HSE06 gives a Br-on-Cl substitution in SnCs₂Cl₂At₂ (I4/mmm) (1 out of 10) a ΔE_sub of 0.3 eV. r2SCAN+SOC predicts that a Hf-on-Nb substitution in IrNbSr (P4/nmm) (1 out of 8) has a ΔE_sub of -0.7 eV. MACE-MPA-0 (machine-learned potential) gives a N-on-C substitution (next to 1 Nb and 5 Ti) in Nb₂Ti₃C₄ (C2/m) (1 out of 12) a ΔE_sub of -1.6 eV. r2SCAN+SOC predicts that an Au-on-Pt substitution (site 3 of 4) in Pt₉RuMg₂ (P4/mmm) (1 out of 18) has a ΔE_sub of 0.3 eV.